First-principles data

[r2SCAN+rVV10] a 5-atom Sb cluster on monolayer 1T-PtSe2, unreacted with the surface (remark: this method missed its lab check; the flat form isn't level): ΔE(upright or heaped − flat-lying) = -1.01 eV